DFT results

Q: What does DFT-PBEsol give for a neutral Mo vacancy (site 1 of 2) in Mo4AlGeC2 (P-6m2) (32-atom cell)?
A: The density of states N(E) averaged over approximately EF ± 0.4 eV is 0.547 states/eV per atom.

Q: What does hybrid DFT (HSE06) give for a (10-11) film of Ta6Al7 (about 13 Å thick, with Si for the outermost Al)?
A: The density of states N(E) averaged over approximately EF ± 0.2 eV is 0.440 states/eV per atom.

Task: estimate the hybrid DFT (HSE06) result for LuH2O2Cl (P21/m).
Answer: calculated E_gap 6.41 eV

Task: estimate the SCAN+rVV10 result for a (1 1 0)-oriented ordered W0.5Mo0.5Pt2 surface (P4/mmm, tetragonal) (7.8 Å film).
Answer: density of states N(E) averaged over approximately EF ± 0.2 eV 0.831 states/eV per atom

Task: estimate the hybrid DFT (HSE06) result for CdAgRbSe2 (I-4m2, tetragonal).
Answer: a 6.207 angstrom, unit cell dimension b 6.207 angstrom, unit cell dimension c 14.65 angstrom, mass density 5.456 g/cm³, mean nearest-neighbor separation 2.935 angstrom and mean nearest-neighbour (NN) distance of cadmium for a coordination number of 8 2.924 angstrom

Q: What does hybrid DFT (HSE06) give for Pb7MgSe8 (P-1, triclinic)?
A: The calculated largest energy gap near the Fermi level is 0.986 eV and the calculated E_LUMO − E_HOMO is 0.986 eV.

Task: estimate the DFT (r2SCAN) result for a neutral Ta vacancy in TaNbPd (P4/nmm) (24-atom cell).
Answer: density of states N(E) averaged over approximately EF ± 0.4 eV 0.760 states/eV per atom

Q: What does DFT (r2SCAN) give for PdCoLa2C (P4/mmm, tetragonal)?
A: The cell volume per atom is 20.3 Å^3/atom.

Q: What does vdW-DF-cx give for S substituting for B in AlB2-type ZrB2 (P6/mmm) (1 in 16)?
A: The density of states N(E) averaged over approximately EF ± 0.4 eV is 0.264 states/eV per atom.

Task: estimate the DFT (LDA) result for GaRbF3 (P-1, triclinic) (remark: doubtful).
Answer: direction-averaged hole mass mh (harmonic mean) 5.209 mₑ

Q: What does DFT (r2SCAN) give for a (11-20)-oriented GaSc4C2Sb surface (P-6m2, hexagonal) (8.3 Å film)?
A: The work function φ is 2.86 eV.

Task: estimate the hybrid DFT (HSE06) result for Pd3NiPt4Mg (Fmm2, orthorhombic) (remark: doubtful).
Answer: cell volume per atom 14.8 Å^3/atom

Q: What does hybrid DFT (HSE06) give for Zn substituting for Cd (3-fold site) in KCd4P3 (R-3m) (1 in 16)?
A: The substitutional energy is -0.23 eV.

Task: estimate the vdW-DF2 result for a substitutional cadmium impurity at the gallium site (Cd_Ga) in GaNi9Sr2 (Cmmm, orthorhombic) (1 in 4) (remark: doubtful: it includes the strain energy of another functional's geometry).
Answer: substitutional energy 0.92 eV

Q: What does rSCAN give for NiAs-type AlAs (P63/mmc) (remark: doubtful)?
A: The density of states N(E) averaged over approximately EF ± 0.4 eV is 0.220 states/eV per atom.

Task: estimate the hybrid DFT (HSE06) result for a (110)-oriented film of Zn4ScLa5 (about 8 Å thick, with Cu for the outermost Zn).
Answer: density of states N(E) averaged over approximately EF ± 0.2 eV 0.869 states/eV per atom